DFT results

1. Cs4SnTeS3 [Cm], ordered, space group Cm, 50% unlike pairs: r2SCAN (remark: doubtful: it includes the strain energy of another functional's geometry) energy relative to the R3m order 0.026 meV/atom
2. ordered In0.5Ga0.5N [F-43m]: PBE energy relative to the R3m order 0.113 meV/atom